Simulation summary

Ti2Te in I4/mmm, (100) slab, 8.7 Å thick film / DFT (r2SCAN) / near-Fermi-level density of states (DOS, window half-width ≈ 0.2 eV): 0.910 states/eV per atom
Zn2HfSc in Fm-3m, (110) slab, 9.3 Å thick film / DFT-LDA / near-Fermi-level density of states (DOS, window half-width ≈ 0.2 eV): 1.026 states/eV per atom
Pt3Nb, film, in (100) orientation,, ≈9-Å-thick layer / hybrid DFT (HSE06) / near-Fermi-level density of states (DOS, window half-width ≈ 0.2 eV): 0.454 states/eV per atom
Bi2GaIn, film, in (110) orientation,, thickness t ≈ 13 Å (ordered-cell indices), As substitution at the outermost Bi sites / DFT (r2SCAN) (remark: doubtful) / near-Fermi-level density of states (DOS, window half-width ≈ 0.2 eV): 0.405 states/eV per atom
Ag3Co4Ir in P3m1 / DFT (r2SCAN) / near-Fermi-level density of states (DOS, window half-width ≈ 0.2 eV): 0.676 states/eV per atom / degree of spin polarisation around EF: -49.78 % / maximum spin magnetic moment on a single atom: 2.067 μ_B
Al5Co4Mn in P4/mmm / optPBE-vdW / near-Fermi-level density of states (DOS, window half-width ≈ 0.2 eV): 0.468 states/eV per atom / degree of spin polarisation around EF: -18.72 % / maximum spin magnetic moment on a single atom: 1.890 μ_B
Ti2PS2 in R-3m / HISS / near-Fermi-level density of states (DOS, window half-width ≈ 0.2 eV): 0.365 states/eV per atom
B19 IrW in Pmma, (110) slab, 10.5 Å thick film / vdW-DF3-opt1 / near-Fermi-level density of states (DOS, window half-width ≈ 0.2 eV): 0.829 states/eV per atom
GaZnAu2Sr in I-4m2, (100) slab, 8.6 Å thick film / DFT (PBEsol) (remark: doubtful) / near-Fermi-level density of states (DOS, window half-width ≈ 0.2 eV): 0.495 states/eV per atom
TaW2Mo in Fm-3m, (110) surface, 6.7 Å film / AM05 / near-Fermi-level density of states (DOS, window half-width ≈ 0.2 eV): 1.057 states/eV per atom
Ni2CoIrSc4 in R-3m, (11-20) slab, 8.9 Å thick film / DFT (r2SCAN) / near-Fermi-level density of states (DOS, window half-width ≈ 0.2 eV): 0.617 states/eV per atom
Ni2Zr2Sb, film, in (100) orientation,, thickness t ≈ 10 Å (ordered-cell indices), Cu substitution at the outermost Ni sites / DFT (r2SCAN) / near-Fermi-level density of states (DOS, window half-width ≈ 0.2 eV): 0.606 states/eV per atom
IrRu2Sc3 in P4/mmm / r²SCAN-L / near-Fermi-level density of states (DOS, window half-width ≈ 0.2 eV): 0.574 states/eV per atom
FeInCu2Se4 in I-42m, (100) slab, 5.6 Å thick film / DFT (r2SCAN) / near-Fermi-level density of states (DOS, window half-width ≈ 0.2 eV): 0.449 states/eV per atom / degree of spin polarisation around EF: 95.86 % / maximum spin magnetic moment on a single atom: 3.281 μ_B
UPt3 in P63/mmc, (0001) surface, 5.0 Å film / DFT (PBEsol) / near-Fermi-level density of states (DOS, window half-width ≈ 0.2 eV): 1.864 states/eV per atom / degree of spin polarisation around EF: 81.82 % / maximum spin magnetic moment on a single atom: 1.460 μ_B
Y5P4Sb in R-3m / hybrid DFT (HSE06) / near-Fermi-level density of states (DOS, window half-width ≈ 0.2 eV): 0.107 states/eV per atom
Ga2Nb2Ti in P4/mbm, (101) slab, 12.4 Å thick film / r²SCAN+SOC / near-Fermi-level density of states (DOS, window half-width ≈ 0.2 eV): 0.714 states/eV per atom
ZnPtRhTi in I-4m2, (100) slab, 8.0 Å thick film / r²SCAN+SOC / near-Fermi-level density of states (DOS, window half-width ≈ 0.2 eV): 0.697 states/eV per atom
TaTcIrAl in F-43m / DFT (PBEsol) / near-Fermi-level density of states (DOS, window half-width ≈ 0.2 eV): 0.052 states/eV per atom / polycrystalline shear modulus in the Voigt-Reuss-Hill approximation: 137.4 GPa / polycrystalline Young's modulus (Hill): 351.8 GPa / elastic stiffness constant C11: 454.3 GPa / elastic stiffness constant C12: 172.0 GPa / elastic stiffness constant C44: 135.0 GPa
AuYSi in P63mc, (11-20) slab, 10.6 Å thick film / HISS+SOC / near-Fermi-level density of states (DOS, window half-width ≈ 0.2 eV): 0.210 states/eV per atom
TiSTe in R-3m, 2D sheet, 3 monolayers / rVV10 / near-Fermi-level density of states (DOS, window half-width ≈ 0.2 eV): 0.534 states/eV per atom
AlAgMg6 in I4/mmm / DFT (r2SCAN) / near-Fermi-level density of states (DOS, window half-width ≈ 0.2 eV): 0.328 states/eV per atom
SrScSn in P4/nmm, (100) surface, 7.2 Å film / hybrid DFT (HSE06) / near-Fermi-level density of states (DOS, window half-width ≈ 0.2 eV): 1.025 states/eV per atom
In2PdZr in P4/mmm / HISS / near-Fermi-level density of states (DOS, window half-width ≈ 0.2 eV): 0.317 states/eV per atom / average vF: 7.737 10⁵ m/s
PdAl2 in Fm-3m / rMGGAC / near-Fermi-level density of states (DOS, window half-width ≈ 0.2 eV): 0.369 states/eV per atom / average vF: 11.07 10⁵ m/s
AlGaAs2 in Imm2 / mBEEF / near-Fermi-level density of states (DOS, window half-width ≈ 0.2 eV): 0.368 states/eV per atom
InTi3 in Pmmn / r²SCAN+rVV10 / near-Fermi-level density of states (DOS, window half-width ≈ 0.2 eV): 0.800 states/eV per atom
Mg3La2Pd2 in C2/m, (100) surface, 14.4 Å film / DFT (PBEsol) / near-Fermi-level density of states (DOS, window half-width ≈ 0.2 eV): 0.729 states/eV per atom
Ti4MoCo3 in P4/mmm, (110) surface, 10.7 Å film / vdW-DF-C09 / near-Fermi-level density of states (DOS, window half-width ≈ 0.2 eV): 0.832 states/eV per atom
Ti3Au5 in P4/mmm, (110) surface, 4.8 Å film / HISS / near-Fermi-level density of states (DOS, window half-width ≈ 0.2 eV): 0.290 states/eV per atom / degree of spin polarisation around EF: -26.89 % / maximum spin magnetic moment on a single atom: 1.587 μ_B
BaPd2Au in R-3m, (10-10) surface, 5.3 Å film / DFT (r2SCAN) / near-Fermi-level density of states (DOS, window half-width ≈ 0.2 eV): 0.370 states/eV per atom
FeKAs in P4/nmm, (100) slab, 9.6 Å thick film / SCAN+rVV10 / near-Fermi-level density of states (DOS, window half-width ≈ 0.2 eV): 0.428 states/eV per atom / degree of spin polarisation around EF: 49.37 % / maximum spin magnetic moment on a single atom: 2.318 μ_B